Task: estimate the r²SCAN+rVV10 result for Na2CuBe3As3 in No. 44.
Answer: formation energy per atom -0.3 eV/atom

Q: What does HSE06 give for CsTlCa2F6 in No. 225?
A: The formation energy per atom is -3.3 eV/atom.

Q: What does r²SCAN+D4 give for P2S8 in No. 20?
A: The formation energy per atom is -0.1 eV/atom.

Q: What does r2SCAN give for CaEuSi4 in No. 119?
A: The formation energy per atom is -0.5 eV/atom.